First-principles data

NbO(AsO$_{4}$) (space group Cc, monoclinic), (010) slab by r2SCAN → γ$_{surf}$ 1.17 J/m²
D022 tantalum trialuminide by HSE06, intrinsic part, bands filled at 300 K → σ$_{SH}$ (HSE06) 28 ħ/e S/cm, SHC for spin along the spin-current direction (HSE06) 104 ħ/e S/cm